Simulation summary

O$_\text{i}^{0}$ in NiCo$_{2}$Ru (P4/mmm, #123) (32-atom cell) was studied in HSE06, where its total magnetization of the cell equals 54.36 μB and its maximum spin magnetic moment on a single atom equals 2.310 μB.

Within BEEF-vdW, Mo substituting for Ta in wolframite InTaO4 (P2/c) (1 in 4) is found to have a total magnetization of the cell of 1 μB and a maximum spin magnetic moment on a single atom of 0.769 μB.

A neutral Sr interstitial in Sr4N2BrI (R-3m) (32-atom cell) was studied in LDA, where its total magnetization of the cell equals 0.000 μB and its maximum spin magnetic moment on a single atom equals 0.000 μB.

A neutral Zn vacancy (site 4 of 6) in Zn8SSe7 (P1) (32-atom cell) was studied in r2SCAN+rVV10 (remark: doubtful: the moment doesn't fit the electron count, so bands are partly filled on this k-mesh), where its total magnetization of the cell equals 0.616 μB and its maximum spin magnetic moment on a single atom equals 0.141 μB.

Within PBEsol, Bi$_\text{Se}$ (site 3 of 5) in ZnCd$_{7}$Se$_{5}$Te$_{3}$ (P3m1, #156) (1 in 15) (remark: doubtful) is found to have a total magnetization of the cell of 0.354 μB and a maximum spin magnetic moment on a single atom of 0.079 μB.

S$_\text{O}$ in FeRuBa$_{2}$O$_{6}$ (Fm$\bar{3}$m, #225) (1 in 24) was studied in LDA (remark: not the ground state; doubtful: the cells may be in different spin or electronic states, so their differences needn't come from the stated change), where its total magnetization of the cell equals 19.2 μB.

Li$_\text{In}$ in NbInO$_{4}$ (P2/c, #13) (1 in 8) was studied in MS1, where its total magnetization of the cell equals 2 μB and its maximum spin magnetic moment on a single atom equals 0.650 μB.

Within PBEsol, Te$_\text{Cl}$ (site 2 of 2) in NiCl$_{2}$ (P6$_{3}$mc, #186) (1 in 16) is found to have a total magnetization of the cell of 14.96 μB and a maximum spin magnetic moment on a single atom of 1.422 μB.